Hf/N-terminated HfN(100) with adsorbed Hf(CH3O)(CH3) was studied in rev-vdW-DF2, where its intra-adsorbate C–O bond length equals 1.42 Å.